Calculated properties

cleavage of AlH(CH₃)₂* into Al(CH₃)₂* and H* on the (110) face of Al/Ni-terminated NiAl predosed with 1.2 iPr-dad per square nanometre, 1.64 nm² cell, iPr-dad: 1,4-diisopropyl-1,4-diazabutadiene; harmonic transition-state theory on r2SCAN+rVV10//rev-vdW-DF2 (remark: the same calculation in rev-vdW-DF2 missed its lab check on clean surfaces' barriers); log10 of the forward rate constant in s⁻¹ (200 °C) 13.0; log10 of the forward rate constant in s⁻¹ (300 °C) 13.1; log10 of the forward rate constant in s⁻¹ (400 °C) 13.1; log10 of the backward rate constant in s⁻¹ (300 °C, per site at unit coverages) 10.8; log10 of the reaction probability per collision from the gas (300 °C, if the layer doesn't block it) 0.0
reaction Mo((CH3)3CN)2Cl2* → Mo(CH3C(CH2)(CH3)N)((CH3)3CN)Cl2* + H* on Mo(110) precovered with 2.3 (CH3)3CN per nm², 1.75 nm² cell; harmonic transition-state theory on optB88-vdW//rev-vdW-DF2 (remark: the same calculation in rev-vdW-DF2 missed its lab check on clean surfaces' barriers; it may split as it lands; may be too fast, as any rise to the separated fragments isn't counted); log10 of the forward rate constant in s⁻¹ (200 °C) 6.8; log10 of the forward rate constant in s⁻¹ (300 °C) 8.0; log10 of the forward rate constant in s⁻¹ (400 °C) 8.8
the reaction H2O* → OH* + H* on Rh(111) precovered with 3.0 CH2CHCH2 per nm², 1.01 nm² cell; harmonic transition-state theory on r2SCAN+rVV10//rev-vdW-DF2 (remark: the same calculation in rev-vdW-DF2 missed its lab check on clean surfaces' barriers; the slab's lower magnetic state isn't used); log10 of the forward rate constant in s⁻¹ (200 °C) 5.9; log10 of the forward rate constant in s⁻¹ (300 °C) 6.8; log10 of the forward rate constant in s⁻¹ (400 °C) 7.5; log10 of the backward rate constant in s⁻¹ (300 °C, per site at unit coverages) 5.2; log10 of the reaction probability per collision from the gas (300 °C, if the layer doesn't block it) -4.1
the reaction CH3CH(CH3)OH* → CH3CH(CH3)O* + H* on Ir(111) precovered with 3.1 acac per nm², 1.61 nm² cell, acac: acetylacetonate; harmonic transition-state theory on r2SCAN+rVV10//rev-vdW-DF2 (remark: the same calculation in rev-vdW-DF2 missed its lab check on clean surfaces' barriers; the layer has a lower arrangement that the search missed; the search may have missed a lower arrangement of the layer; may be too fast, as any rise to the separated fragments isn't counted); log10 of the forward rate constant in s⁻¹ (200 °C) 3.5; log10 of the forward rate constant in s⁻¹ (300 °C) 5.1; log10 of the forward rate constant in s⁻¹ (400 °C) 6.2; log10 of the reaction probability per collision from the gas (300 °C, if the layer doesn't block it) -6.4
reaction N2H4* → 2 NH2* on Ru(10-15) precovered with 1.8 PhEt per nm², 1.69 nm² cell, PhEt: ethylbenzene; harmonic transition-state theory on rev-vdW-DF2 (remark: this method missed its lab check on clean surfaces' barriers); log10 of the forward rate constant in s⁻¹ (200 °C) 10.4; log10 of the forward rate constant in s⁻¹ (300 °C) 10.9; log10 of the forward rate constant in s⁻¹ (400 °C) 11.3; log10 of the backward rate constant in s⁻¹ (300 °C, per site at unit coverages) -12.8
CH₃CH* fragmentation step giving CH₃* + CH* on a RuAl(110) slab with an Al/Ru mixed termination; harmonic transition-state theory on optB88-vdW//rev-vdW-DF2 (remark: the same calculation in rev-vdW-DF2 missed its lab check on barriers); log10 of the forward rate constant in s⁻¹ (200 °C) 3.6; log10 of the forward rate constant in s⁻¹ (300 °C) 5.4; log10 of the forward rate constant in s⁻¹ (400 °C) 6.7; log10 of the backward rate constant in s⁻¹ (300 °C, per site at unit coverages) 2.0
reaction SiH3N(CH3)2* → N(CH3)2* + SiH3* on Co/Si-terminated CoSi(100) precovered with 3.2 Me-amd per nm², 1.56 nm² cell, Me-amd: N,N'-dimethylacetamidinate; harmonic transition-state theory on optB88-vdW//rev-vdW-DF2 (remark: the same calculation in rev-vdW-DF2 missed its lab check on clean surfaces' barriers; it may split as it lands; the layer has a lower arrangement that the search missed; only an estimate, as no saddle converged; may be too fast, as any rise to the separated fragments isn't counted); log10 of the forward rate constant in s⁻¹ (200 °C) -4.8; log10 of the forward rate constant in s⁻¹ (300 °C) -1.6; log10 of the forward rate constant in s⁻¹ (400 °C) 0.7
reaction Si₂Cl₆* → 2 SiCl₃* on Si-terminated tetragonal MoSi₂(112) precovered with 6.5 Cl per nm², 1.24 nm² cell; harmonic transition-state theory on optB88-vdW//rev-vdW-DF2 (remark: the same calculation in rev-vdW-DF2 missed its lab check on clean surfaces' barriers; the surface itself rearranges; the layer rearranges into a higher form than its reference, and a lower one may exist; may include a further rebuilding of the surface; a lower path, on which other bonds change too, may exist; may be too fast, as any rise to the separated fragments isn't counted); log10 of the forward rate constant in s⁻¹ (200 °C) -27.2; log10 of the forward rate constant in s⁻¹ (300 °C) -20.6; log10 of the forward rate constant in s⁻¹ (400 °C) -15.9; log10 of the reaction probability per collision from the gas (300 °C, if the layer doesn't block it) -31.5